Calculated properties

With PBE, we obtain for In3AlB2P6 (Cm) a formation energy from the elements of -0.04 eV per atom.